Calculated properties

cubic NaI(110)/hexagonal MoSe2(0001) was studied in r²SCAN+rVV10, where its work of separation equals 0.221 J/m^2, its shortest distance across the interface equals 3.45 angstrom and its interface dipole barrier equals 0.0562 eV.